[DFT-HSE06] C14H14MnN2O5S2 in C2/c: theoretical minimum direct band gap = 3.43 eV
[DFT-HSE06] CsAgI2 in I4/mcm: theoretical minimum direct band gap = 3.76 eV, bandgap calculated with spin–orbit coupling (SOC) = 3.44 eV, theoretical min. direct gap (incl. SOC) = 3.44 eV
[DFT-r2SCAN] CsSb2F7 in C2/c: theoretical minimum direct band gap = 4.89 eV, bandgap calculated with spin–orbit coupling (SOC) = 4.81 eV
[DFT-HSE06] Ba3NiRuSbO9 in P-3m1: theoretical minimum direct band gap = 2.67 eV
[DFT-HSE06] RbTl3In2Br6 in C2/m: theoretical minimum direct band gap = 2.65 eV, bandgap calculated with spin–orbit coupling (SOC) = 2.50 eV, theoretical min. direct gap (incl. SOC) = 2.52 eV
[DFT-HSE06] RbMoBr3Cl3 in Cm: theoretical minimum direct band gap = 1.21 eV
[DFT-HSE06] MoP2O7 in C2/c: theoretical minimum direct band gap = 1.78 eV
[DFT-HSE06] Li3Sr2USe6 in C2/m: theoretical minimum direct band gap = 2.23 eV
[DFT-HSE06] ZnFeO3 in P-1: theoretical minimum direct band gap = 2.08 eV
[DFT-HSE06] RbLaPo2 in R-3m: theoretical minimum direct band gap = 2.56 eV, bandgap calculated with spin–orbit coupling (SOC) = 1.14 eV, theoretical min. direct gap (incl. SOC) = 1.91 eV
[DFT-HSE06] trippkeite copper(II) metaarsenite: theoretical minimum direct band gap = 3.84 eV
[DFT-HSE06] HgBeSe2 in P-4m2: theoretical minimum direct band gap = 1.44 eV, bandgap calculated with spin–orbit coupling (SOC) = 1.32 eV, theoretical min. direct gap (incl. SOC) = 1.32 eV
[DFT-HSE06] SrTiTeO6 in P312: theoretical minimum direct band gap = 4.49 eV, bandgap calculated with spin–orbit coupling (SOC) = 4.30 eV, theoretical min. direct gap (incl. SOC) = 4.49 eV
[r²SCAN+rVV10] K2PbSnTe4 in I-42m: theoretical minimum direct band gap = 1.33 eV, bandgap calculated with spin–orbit coupling (SOC) = 0.43 eV
[r²SCAN+U] double perovskite Ba2MnMoO6 in Fm-3m: theoretical minimum direct band gap = 1.53 eV
[DFT-r2SCAN] Pr(SO4)Cl in P21/c (remark: 4f levels left out): theoretical minimum direct band gap = 5.33 eV
[DFT-HSE06] CoIrF6 in R-3: theoretical minimum direct band gap = 2.00 eV
[DFT-HSE06] CrTh3N6 in Cmc21: theoretical minimum direct band gap = 2.65 eV, bandgap calculated with spin–orbit coupling (SOC) = 2.51 eV, theoretical min. direct gap (incl. SOC) = 2.59 eV
[r²SCAN+U+rVV10] NaFe2(SO3)2(OH)·H2O in P-1: theoretical minimum direct band gap = 3.23 eV
[DFT-HSE06] magnesium cobaltite in Fd-3m: theoretical minimum direct band gap = 4.16 eV, bandgap calculated with spin–orbit coupling (SOC) = 4.15 eV
[DFT-HSE06] C6H20I4N2O2Pb in P21/c: theoretical minimum direct band gap = 2.56 eV, bandgap calculated with spin–orbit coupling (SOC) = 1.64 eV, theoretical min. direct gap (incl. SOC) = 1.64 eV
[DFT-HSE06] KAgClF in P63mc: theoretical minimum direct band gap = 3.55 eV, bandgap calculated with spin–orbit coupling (SOC) = 3.45 eV, theoretical min. direct gap (incl. SOC) = 3.45 eV
[DFT-HSE06] C3H5KN2O5 in Pnnm: theoretical minimum direct band gap = 4.88 eV, bandgap calculated with spin–orbit coupling (SOC) = 4.80 eV
[DFT-HSE06] BaBe2H6 in C2/c: theoretical minimum direct band gap = 3.65 eV, bandgap calculated with spin–orbit coupling (SOC) = 3.58 eV
[DFT-HSE06] weberite-type Ag2MgCrF7: theoretical minimum direct band gap = 3.96 eV
[DFT-HSE06] vacancy-ordered double perovskite rubidium hexaiodopalladate: theoretical minimum direct band gap = 0.41 eV, bandgap calculated with spin–orbit coupling (SOC) = 0.33 eV, theoretical min. direct gap (incl. SOC) = 0.52 eV
[DFT-HSE06] Na2DyTmSe4 in P2/m (remark: 4f levels left out): theoretical minimum direct band gap = 2.64 eV
[DFT-HSE06] iron orthotitanate in P21: theoretical minimum direct band gap = 2.27 eV; vs measured: Fe2TiO4 (Fd-3m): band gap 2.12 eV
[r²SCAN+rVV10] FrPbCl3 in P4/mbm: theoretical minimum direct band gap = 2.49 eV, bandgap calculated with spin–orbit coupling (SOC) = 1.36 eV, theoretical min. direct gap (incl. SOC) = 1.36 eV
[DFT-HSE06] ordered BaTe0.5Se0.5 in P4/mmm: theoretical minimum direct band gap = 2.47 eV, bandgap calculated with spin–orbit coupling (SOC) = 2.20 eV, theoretical min. direct gap (incl. SOC) = 2.20 eV
[r²SCAN+rVV10] DyErSe2Br2 in Pmm2 (remark: 4f levels left out): theoretical minimum direct band gap = 2.66 eV
[r²SCAN+rVV10] ZnS2O6·6H2O in P-1: theoretical minimum direct band gap = 6.05 eV